Calculations on Cu3NbTi4 [P4/mmm, no. 123] with r²SCAN yield a magnetic moment of 0.35 μB per atom.